A 2D form of ZnSnSe2 was studied in HSE03, where its calculated bandgap equals 1.79 eV.

Within rev-vdW-DF2, a 2D form of CdBr2 (2L, parallel orientation, Br eclipsing Br) is found to have a lattice parameter a of 3.997 Å, a ⟨d_NN⟩ of 2.800 Å, a vertical height h between the lowest and highest atoms of 10.18 Å and a center-to-center interlayer distance of 7.005 Å.

Within DFT (LDA), Co2SrAs2 [#139] is found to have a net magnetic moment μ of 0.19 μB per atom.

PtNiCo2Ge2Si2 [#99] (superlattice period 2 + 2) was studied in optB88-vdW, where its net magnetic moment μ equals 0.02 μB per atom.

AlMoN2 [#156] was studied in DFT-PBEsol, where its volume equals 11.1 Å³/atom.

Within DFT-HSE06, a 2D form of InTe (2L, θ = 180°, Te atop In) is found to have an ionisation energy of 5.40 eV.

Within DFT-PBE, SiGe [#51] (superlattice period 4 + 4) is found to have a mean Ge–neighbor distance (4 nearest neighbors) of 2.453 Å.

CuLiClBr [#6] (superlattice period 2 + 2) was studied in DFT-PBEsol, where its heat of formation equals -1.06 eV per atom.

A sheet of MoTe2 (two layers, turned 180°, Te over a hollow) was studied in DFT (LDA), where its calculated bandgap equals 1.12 eV.

Within PET-OMAD-S (machine-learned potential), AlScYN3 [#10] (superlattice period 1 + 1) is found to have a heat of formation of -1.59 eV per atom.

Within SCAN, PtCo2Ir [#12] is found to have a net magnetic moment μ of 1.15 μB per atom.

A sheet of Bi2SSe2 (two layers, turned 180°, Se over Bi) was studied in PBE+D4, where its calculated E_g^dir equals 0.613 eV.